First-principles data

crystal; space group; case; lab value; theory; result
NaAlAsH; No. 186; under 6 GPa; -; PET-MAD-S 1.6 (machine-learned potential); volume 16 Å³ per atom
zinc-blende BeSe; F-43m; at 20 GPa; BeSe (F-43m) at ambient pressure: band gap = 4.2 eV; r²SCAN+D4; calculated band gap 2.7 eV
RbPCl3F; No. 1; -; -; PBEsol; "density 2.256 g/cm³; mean distance to the nearest neighbour 2.223 Å; lattice constant a 5.222 Å; lattice constant b 5.262 Å; lattice constant c 7.665 Å; mean distance from the P site to its first shell of neighbours 1.599 Å"
Sc3In2AlN6; No. 164; -; -; r2SCAN; "lattice constant a 3.187 Å; lattice constant c 15.39 Å; density 5.832 g/cm³; mean distance to the nearest neighbour 2.223 Å"